Calculated properties

A neutral missing antimony atom (v_Sb) in Ag2ScSb (space group P4/mmm) (supercell size: 32 atoms, reference: pure elements) was studied in r2SCAN-L (remark: doubtful: it includes the strain energy of another functional's geometry), where its E_f equals 2.30 eV.